DFT results

- 3R-CuLaO₂, migration of the Cu vacancy, ion charge: 1, path: the easiest: r2SCAN on a learned potential's paths E_m 1.55 eV